We ran ωB97X-D3(BJ) on an intermediate of the gas-phase silylation Ir(EtCp)(cod) + SiH4 → Ir(SiH3)(cod) + EtCpH (singlet, whose only reacting bonds are the old Ir-C and the new Ir-Si; EtCpH: 1-ethylcyclopentadiene, cod: 1,5-cyclooctadiene) and found that its entropy minus the summed entropies of the isolated reactants, all at 1 bar and 298 K is -145.3 J/(mol K), its length of the additional Ir-H bond between the two reactants is 1.59 angstrom, its MBO(Ir–H) for the additional bond between reactants 1 and 2 is 0.81 and its q_Hirshfeld (first reactant fragment) is 0.13 e.

We ran HSE06 on r2SCAN geometries on an H on metal at interstitial H (charge -1) in a-In-Ga-O (cation ratio In:Ga = 1:1) (remark: such values missed their lab check, which had only other elements; a learned potential made the glass; some sites include a lasting rearrangement of the glass; most sites probably have a lower form) and found that its average absolute value of C_Q(²H) across 16 sites is 0.071 MHz, its smallest absolute ²H quadrupole coupling constant C_Q among 16 sites is 0.042 MHz, its largest absolute ²H quadrupole coupling constant C_Q among 16 sites is 0.108 MHz, its SD (1σ) of abs(C_Q) for ²H over 16 sites is 0.020 MHz, its size of the quadrupole coupling C_Q of ²H (mean over the 3 sites where it's bonded to 2 In) is 0.059 MHz and its size of the quadrupole coupling C_Q of ²H (mean over the 8 sites where it's bonded to 1 In and 1 Ga) is 0.083 MHz.

We ran HSE06 on r2SCAN+rVV10 geometries on wurtzite AlN with Gd on 8.33% of the cation sites ((0001) film at +1% biaxial strain, one quasi-random Al44Gd4N48 cell, lowest unconstrained path found for polarization reversal in 48 formula units) (remark: not checked against measurements) and found that its energy barrier for polarization reversal is 65.1 meV per formula unit.

When the aqueous cleavage of the Si-N bond of Si(OPO(OH)2)(OH)2-NHSiH3 (a cluster model of nitride in phosphoric acid) by acid hydrolysis with H3O⁺ (with 3 extra explicit water molecules and 1 M etchant, via an associative route) is calculated with ωB97M-V/SMD//B3LYP-D4 (remark: this method missed its lab check), the ΔG of the reactant complex vs. separated reactants (25 °C) is 13.4 kJ/mol, the first transition-state free energy referenced to the reactants at infinite separation (silicon–oxygen bond formation, 25 °C) is 22.9 kJ/mol, the G_rel of the 1st intermediate (adduct, T = 25 °C, referenced to separated reactants) is 1.9 kJ/mol, the ΔG of TS2 vs. separated reactants (H transfer, 25 °C) is 9.4 kJ/mol, the ΔG of the second intermediate vs. separated reactants (adduct, 25 °C) is 1.6 kJ/mol and the G_rel of the 3rd TS (Si-N bond-breaking step, T = 25 °C, zero at isolated reactants) is 19.9 kJ/mol.

We ran PBE0-D3(BJ)//ωB97X-D3(BJ) on the gas-phase dissociative electron attachment e⁻ + ZrEtCl3 → ZrEtCl2 + Cl⁻ (remark: not checked against measurements) and found that its 0 K thermochemical threshold energy is 1.50 eV.

When SiMe2Cl2 adsorbed on bare Cu(111) (molecularly adsorbed at 1.14 per nm²) is calculated with vdW-DF2 (remark: the same calculation in r2SCAN+rVV10 missed its lab check; at best metastable, as a reacted form is lower in r2SCAN+rVV10), the adsorption energy (negative if bound) is -0.38 eV.

When an ordered monolayer of the amine C18H39N (R-NH2 → RNH2*, R = octadecyl) on bare Cu2O(111) (4.84 molecules per nm², 3 per cell) is calculated with rev-vdW-DF2 (remark: this kind of calculation missed its lab check; such changes were mostly too negative; a non-stoichiometric surface may be more stable; not every molecule is bonded to the surface; includes a rearrangement of the surface), the work function change upon coating (vacuum level shift, no band bending) is -2.55 eV.

We ran PBE0-D3(BJ)//ωB97X-D3(BJ) on the gas-phase dissociative ionization e⁻ + ZrCp2Me → ZrCpMe⁺ + Cp + 2 e⁻ (remark: not checked against measurements) and found that its 0 K thermochemical threshold energy is 10.33 eV.

We ran scalar-relativistic r2SCAN on an isolated pair of neutral Ba and Ta atoms (lowest electronic state found) and found that its energy difference ΔE between the second-lowest and lowest electronic configurations found at a separation of 1.6 Å is 0.17 eV, its energy difference ΔE between the second-lowest and lowest electronic configurations found at a separation of 1.8 Å is 0.11 eV, its energy difference ΔE between the second-lowest and lowest electronic configurations found at a separation of 2.2 Å is 0.17 eV, its energy difference ΔE between the second-lowest and lowest electronic configurations found at a separation of 2.4 Å is 0.17 eV and its energy difference ΔE between the second-lowest and lowest electronic configurations found at a separation of 2.6 Å is 0.26 eV.

We ran rev-vdW-DF2 on the reaction N2H4* → 2 NH2* on Ru(0001) precovered with 11.8 O per nm² (1.02 nm² cell) (remark: this method missed its lab check on clean surfaces' barriers; the layer rearranges into a higher form than its reference, and a lower one may exist) and found that its energy barrier for the surface reaction from the adsorbed initial state is 0.97 eV, its reverse E_a relative to isolated adsorbed products is 1.82 eV and its ΔΔE_TS (covered − clean, each vs. gas phase) is 0.95 eV.

We ran rev-vdW-DF2 on the reaction Mo(CH2CHCH2)Cp(CO)2* → Mo(CH2CHCH)Cp(CO)2* + H* on Mo(110) precovered with 4.6 H per nm² (A = 1.75 nm²) (remark: this method missed its lab check on clean surfaces' barriers) and found that its E_a,app (from the gas-phase reactant) is -4.55 eV and its ΔΔE_TS (covered − clean, each vs. gas phase) is -0.17 eV.

When Y_Zr in the TiN(001)–m-ZrO₂(010)–TiN(001) capacitor stack with 5.5 surplus O per nm² (2.9 Å from the electrode's outermost atomic layer at interface 1, bonded to 7 O, 9.2×10¹³ cm⁻²) is calculated with HSE06 (remark: one site in one model; a hybrid's energy for a metal is a doubtful reference; not checked against measurements), the formation energy at the electrode's Fermi level (against hcp Y and hcp Zr) is -0.25 eV.

We ran HSE06 on r2SCAN geometries on a Ga atom (bonded to 4 O; 3.13 Å from the defect) at interstitial H (charge -1; as a hydroxyl; nearest metals In at 2.6 Å, In at 2.7 Å, In at 2.9 Å, Ga at 3.1 Å and In at 3.3 Å) in InGaZnO₄ (amorphous, low density, 5.53 g/cm³) (remark: such values missed their lab check; a learned potential made the glass; metals trap two of the electrons, and in HSE06 such forms are almost never as stable as charge +1) and found that its gallium-71 quadrupolar coupling C_Q is 16.5 MHz.

We ran RPBE//r2SCAN+rVV10 on the reaction Hf* + NbF5(g) → [1 Nb in Hf's place, with 1 F adsorbed]* + HfF4(g) at a top Hf atom (originally bonded to 6 O) on adsorbate-free m-HfO₂(-111) (cell area 1.31 nm²) (remark: not checked against measurements) and found that its reaction energy of the conversion is -0.60 eV.

We ran RPBE on the Σ13 (31-40) twin boundary in WC-type WC (remark: not checked against measurements) and found that its W_sep is 4.10 J/m^2.

We ran PBEsol on Cd-doped zinc-blende ZnO (33.3% of cations replaced) (zero pressure, one Zn₃₂Cd₁₆O₄₈ SQS) (remark: not checked against measurements) and found that its energy above the wurtzite phase is 13.0 meV per formula unit.

We ran HSE06-D3(BJ)//r2SCAN+rVV10 on the reaction [C11H19O2]* + MoCl5 → Cl* + [C11H19O2]MoCl4 at a full inhibitor layer of 2,2,6,6-tetramethyl-3,5-heptanedione (enol) (bound by Hthd + NH2* → C11H19O2* + NH3; 1.7 per nm²), less one molecule per cell, on amorphous Si3N4 with 4.3 NH2 and 4.3 NH per nm² (1.16 nm² cell) (remark: not checked against measurements; a higher saddle may lie on the way; from a constrained structure, not a true saddle; its edge-sharing tetrahedra may be unusually reactive; its electronic state is in doubt; one patch of a glass that a learned potential made; the reference layer relaxed to a lower form; the slab has a lower form) and found that its energy of the transition state with respect to the separated reactants is 2.79 eV.

We ran PBE0-D3(BJ)//ωB97X-D3(BJ) on the gas-phase dissociative ionization e⁻ + ZrCp(OH)2 → Zr(OH)2⁺ + Cp + 2 e⁻ (remark: not checked against measurements) and found that its 0 K thermochemical threshold energy is 10.64 eV.

When the reaction O-H* + WOCl4 → O-WOCl3* + HCl on amorphous Al₂O₃ film surface with an areal OH density of 7.2/nm² (supercell area of 1.11 nm²) is calculated with ωB97M-V//r2SCAN+rVV10 (remark: not checked against measurements; one patch of a glass that a learned potential made; other bonds change too; the slab has a lower form), the ΔE_r for forming the adsorbed products from the non-interacting reactants is -1.96 eV, the overall energy change of reaction from isolated reactants to isolated products is -1.41 eV and the by-product desorption energy is 0.55 eV.

When the reaction Si-H + HBr → Si-Br + H2 of one molecule with one Si-H bond in amorphous hydrogenated silicon nitride (SiN:H) with 20 atomic percent hydrogen (simulation cell Si₄₄N₆₂H₂₆) (one representative 1.48 Å bond, attacked Si coordinated by 1 H and 3 N, leaving H by 1 Si) is calculated with PBE0-D3(BJ) on r2SCAN+rVV10 geometries (remark: barely checked against measurements; the glass is a bond-switching model; probably about 0.2 eV too low, to judge by coupled cluster on molecules), the ΔE‡ (relative to the separated gas molecule and glass) is 1.58 eV and the ΔE‡ relative to the molecule's lowest minimum beside the bond is 1.37 eV.

We ran harmonic transition-state theory on optB88-vdW//rev-vdW-DF2 on conversion of surface-bound cyclo[CCH(O)CH₂CH₂CCHCH₂CH₂] to cyclo[CCH(O)CH₂CH₂CCHCH₂CH] by O adatoms, with OH* as co-product, on Rh(211) (remark: the same calculation in rev-vdW-DF2 missed its lab check on barriers) and found that its log10 of the forward rate coefficient in s⁻¹ per surface site at 200 °C, for unit coverages of the reactants is -2.8, its log10 of the forward rate coefficient in s⁻¹ per surface site at 300 °C, for unit coverages of the reactants is 0.0, its log10 of the forward rate coefficient in s⁻¹ per surface site at 400 °C, for unit coverages of the reactants is 2.0 and its common logarithm of the rate constant of the back reaction in s⁻¹ per site, at 300 °C and unit coverages is -5.8.

When the reaction AsH2* + H* → AsH* + H2(g) (elimination from an adsorbed fragment; the group's H leaves with the other site's H) at two bonded surface atoms (Si-AsH2 and Si-H) on otherwise hydrogen-terminated Si(110) surface (simulation cell of area 1.25 nm²) is calculated with RPBE//r2SCAN+rVV10 (remark: not checked against measurements; a spin crossing wasn't calculated), the activation energy E_a is 1.94 eV and the overall ΔE‡ including the desorption step (greatest rise from any state to any that follows it) is 1.94 eV.

We ran r²SCAN on Co on Si's site in NiSi (space group Pnma) (rich limits set by the pure elements or spontaneous vacancies, ignoring other compounds) (remark: not checked against measurements) and found that its dissolution energy of Co from bulk Co (Ni-rich) is 0.52 eV and its dissolution energy of Co from bulk Co (Si-rich) is 1.47 eV.

When Al/Co-terminated CoAl(110) with an adlayer of Cl atoms (A = 0.91 nm²) is calculated with rev-vdW-DF2, the surface work function at 9.9 adsorbates/nm² is 5.94 eV and the average Bader charge per adsorbate at a coverage of 9.9 nm⁻² is -0.68 e.